Formula	Symmetry	Method	Result	lab value
alpha-Fe2O3	R-3c	r2SCAN+U with independent particles and r2SCAN+U's gap, at 589 nm	refractive-index anisotropy Δn at 589 nm (when below the direct energy gap) 0.255; index of refraction at λ = 589 nm (if hν is below the direct bandgap) 2.87	-
cubic MgNi3O4	Pm-3m	r2SCAN+U	calculated direct gap Eg^dir 3.99 eV	-
CaBi2O6	P-31m	r²SCAN	mass per unit volume 6.94 g/cm3; formation energy with respect to competing phases 28 meV/atom; E_coh 4.11 eV atom⁻¹	-
Ag2ZnSnS4	Pmn21	r²SCAN	mass per unit volume 4.77 g/cm3; E_coh 3.27 eV atom⁻¹	Ag2ZnSnS4 (pirquitasite, I-4): density 4.822 g/cm³ (calculated from X-ray cell, X-ray diffraction)
Cu4Zn5Al	P4/m	r²SCAN	transport spin polarization (negative if minority spins dominate) 0.00 %; lowest Drude plasma frequency in any crystal direction 7.76 eV; ωp (maximum over directions) 8.31 eV; resistivity scaling figure of merit ρ0 × λ 10.2 10⁻¹⁶ Ω m²; resistivity times electron mean free path along the axis where the product is smallest 10.0 10⁻¹⁶ Ω m²; product of bulk resistivity and mean free path along the least favourable axis 10.8 10⁻¹⁶ Ω m²	-
Mg2SnAs2Se	I-4m2	r²SCAN	mean atomic volume 27.1 Å³ per atom	-
Ta(AsO3)(TeO3)	P21	r2SCAN+rVV10	E_f -1.93 eV atom⁻¹	-
tetragonal Ca2IrSr3Zr	P4/nmm	r²SCAN	mass per unit volume 3.65 g/cm3; formation energy with respect to competing phases 12 meV/atom; E_coh 3.46 eV atom⁻¹; DOS at EF 0.77 per eV per atom	-
NaNiGa2	Cmcm	r2SCAN+rVV10	a* − b* -9.0	-
PtS	P42/m	r²SCAN	mass per unit volume 10.96 g/cm3; formation energy with respect to competing phases 36 meV/atom; E_coh 4.83 eV atom⁻¹	PtS (P42/mmc): density 10.25 g/cm³, cohesive energy 921 kJ/mol (heats of formation)
cubic AlCa3N	Pm-3m	r²SCAN	E_f -0.59 eV atom⁻¹	-
tetragonal BiCa5O5	P4/mmm	r²SCAN	lowest plasma energy ħω_p over all polarisations 0.19 eV; second-highest principal plasma energy divided by the highest 1; solar absorption efficiency of a flat surface 39 %; visible light transmittance of a film 10 nm thick 97 %; quasi-static Q_LSPR (−ε1/ε2) at 633 nm 1.46; R at 633 nm 68 %	-